Calculated properties

compound, system, theory, remark, ¹⁷O C_Q [MHz]
amorphous InGaZnO₄ cooled from the melt at 3 K/ps, "O atom (bonded to 1 Ga and 3 Zn; 3.28 Å from the defect) at an O vacancy (charge +2; the missing O was bonded to 2 In, 1 Ga and 1 Zn; nearest metals In at 2.3 Å, Zn at 2.4 Å, In at 2.4 Å, Ga at 2.7 Å and Zn at 3.2 Å)", HSE06 on r²SCAN geometries, such values missed their lab check; a learned potential made the glass, 2.94